Computed values

## K3LuSi2O6(OH)2 (space group P-1)
r2SCAN, Reuss's bound at 300 K results
B_R (300 K, r2SCAN): 56.3 GPa